* one F atom on free-standing monolayer h-BN with a four-atom hole (one N and its three neighbours) whose 6 rim atoms are replaced by O, as landed: r²SCAN+rVV10 distance d from the membrane midplane 1.75 Å, QTAIM charge of F -0.85 e, magnetic moment in the PAW sphere of F 0.01 μB, minimum F(guest)–B(sheet) distance 1.40 Å, max. atomic displacement (sheet) 0.68 Å, total magnetization 1 Bohr magnetons
* amorphous InGaZnO4, In atom (neighbours O at 2.10, 2.11, 2.12, 2.15 and 2.21 Å; nearest metal Ga at 3.00 Å; 2.42 Å from the defect) at an O vacancy (charge +1; the missing O was bonded to 2 In and 2 Zn; nearest metals In at 2.1 Å, Zn at 2.4 Å, In at 2.4 Å, Zn at 2.8 Å and Zn at 3.8 Å): r²SCAN (remark: not checked against measurements; a learned potential made the glass; it may ionize in a larger cell; this method's Ga and In couplings were 30 to 70% too small in two measured radicals; the isotropic part lacks core polarization; this form is never the stable one in HSE06) ¹¹⁵In isotropic hyperfine coupling constant 192 MHz, principal hyperfine parameter A<sub>ii</sub> of ¹¹⁵In (smallest in magnitude) 188 MHz, principal hyperfine parameter A<sub>ii</sub> of ¹¹⁵In (second largest in magnitude) 189 MHz, principal ¹¹⁵In hyperfine coupling constant of greatest magnitude 198 MHz
* gaseous MoCl(PMe3)2⁻, triplet, anion of: chlorobis(trimethylphosphine)molybdenum: ωB97X-D3(BJ) zero-point vibrational energy 6.251 eV
* loss of a neutral Ni atom on electron ionization of gaseous Ni(NH<sub>3</sub>) to leave NH<sub>3</sub>⁺ and 2 free electrons: CCSD(T)//ωB97X-D3(BJ) (remark: not checked against measurements; a ground state's spin is unsure) thermochemical reaction threshold ΔE(0 K) 10.93 eV
* an O vacancy with added H near the interface of amorphous Al2O3 on amorphous InGa3Zn2O8, 0.7 Å into the amorphous Al2O3 from interface 1: HSE06 (remark: one site in one model; includes a wider rearrangement of the stack; not checked against measurements) detachment energy of hydrogen as a free atom, with the charge state staying at +1 4.14 eV
* bare bixbyite Y2O3(111), reaction Y* + Hacac(g) → Y(acac)* + H* (on O) at a top Y atom (originally bonded to 5 O), 1.94 nm² cell: HSE06-D3(BJ)//r²SCAN+rVV10 (remark: not checked against measurements; a state may be metastable) ΔE<sub>uptake</sub> of the ligand -3.21 eV
* 2H-tungsten(IV) selenide, Cl<sub>i</sub> defect, chemical potentials referenced to the elemental phases: rev-vdW-DF2 with HSE06 band edges (remark: a lower state may be missing; not converged with the cell's size; not checked against measurements) formation energy with the Fermi level at midgap 1.79 eV, thermodynamically stable charge state at E<sub>F</sub> = E<sub>VBM</sub> + E<sub>g</sub>/2 -1 e
* OH-terminated wz-CoO(0001), 5.7 bridge-bonded OH per nm², a model for cobalt's native oxide, reaction O-H* + Ru(EtCp)2 → O-Ru(EtCp)* + EtCpH (Ru(EtCp)2 = bis(ethylcyclopentadienyl)ruthenium) at a full inhibitor layer of acetylacetone (enol) (bound by Hacac + OH* → C5H7O2* + H2O; 2.8 per nm²), less one molecule per cell,, surface cell area 1.40 nm²: r²SCAN+rVV10 (remark: an unconfirmed saddle; other bonds change too) Bader charge of the reacting H atom at the transition state 0.33 e, Bader charge of the reacting Ru atom at the transition state 0.94 e, Bader charge of the reacting C atom at the transition state -0.18 e
* surface reaction C<sub>2</sub>H<sub>4</sub>* → CH<sub>2</sub>CH* + H* on the Ni-terminated δ-Ni<sub>2</sub>Si(100) surface (axes b < a < c): RPBE//rev-vdW-DF2 (remark: not checked against measurements) ΔE of reaction with adsorbates at infinite separation 0.63 eV
* clean (001) surface of C54-TiSi<sub>2</sub>, reaction Si(nPr)(OMe)3 → Si(nPr)(OMe)2* + OMe* (Si(nPr)(OMe)3 = trimethoxy(propyl)silane), at a gas pressure of 10 Pa, in a 1.57 nm² simulation cell: transition-state theory on optB88-vdW//r²SCAN+rVV10 (remark: r2SCAN+rVV10 missed its lab check on sticking probabilities; a lower, reacted state exists; other bonds change too; the slab has a lower form) log10 of the rate constant of the reverse reaction in s⁻¹ at 250 °C 9.8
* β-Si<sub>3</sub>N<sub>4</sub>(0001) with surface densities of 6.0 nm⁻² for NH<sub>2</sub> and 6.0 nm⁻² for NH, band of the symmetric N-H stretch of hydrogen-bonded NH2 bonded to Si (one mode per cell) at the reacting site before the step N-MoF5* + N2H4 → N-MoF4(NHNH2)* + HF (earlier: MoF6 binds at N-H and loses F as HF; one surface proton had also moved), 1.5 nm² surface cell: r²SCAN+rVV10 ⟨d⟩ of the stretching bonds 1.013 Å, Cartesian harmonic force constant k coupling the two atoms along their bond 41.2 eV/Å², H···N H-bond distance 2.18 Å
* vapor-phase B(PH<sub>3</sub>) splitting into one boron atom and PH<sub>3</sub>: CCSD(T)//ωB97X-D3(BJ) (remark: not checked against measurements; a ground state's spin is unsure) bond dissociation energy (BDE) at 0 K 0.38 eV